Task: estimate the PET-OMat-S (machine-learned potential) result for Lu$_{5}$Cu$_{4}$Al (P4/mmm).
Answer: bulk modulus K 75 GPa

Task: estimate the MACE-MPA-0 (machine-learned potential) result for LaScO (P4/nmm).
Answer: bulk modulus K 39 GPa

Q: What does EAM (force field) give for PdNi$_{4}$ (C2/m)?
A: The bulk modulus K is 160 GPa.

Task: estimate the DFT-PBEsol result for LaMnNP (P4/nmm).
Answer: bulk modulus K 169 GPa